| Crystal | Symmetry | System | Method | Result |
|---|---|---|---|---|
| Ca₂Zn₃Al | P6₃/mmc | Mg incorporated on the Zn sublattice, substitution level 1/18 | r²SCAN+SOC | density of states within about 0.4 eV of the Fermi energy 0.377 states/eV per atom |
| YPd6Ga4 | P-6m2 | neutral Ga vacancy (9-fold site), 33-atom cell | optB88-vdW | density of states within about 0.4 eV of the Fermi energy 0.402 states/eV per atom |
| Sr3Ru2O7 | Ccce | Sb substituting for Ru, 1 in 8 | DFT (r2SCAN) | density of states within about 0.4 eV of the Fermi energy 0.207 states/eV per atom; spin polarization near the Fermi level -91.59 %; total spin magnetic moment of the cell 13 Bohr magnetons; max. atomic spin moment m_s 1.281 Bohr magnetons |
| MoPd₇ | Fmmm | Zn incorporated on the Pd sublattice (next to 2 Mo and 10 Pd), substitution level 1/28 | r²SCAN+SOC | density of states within about 0.4 eV of the Fermi energy 0.891 states/eV per atom |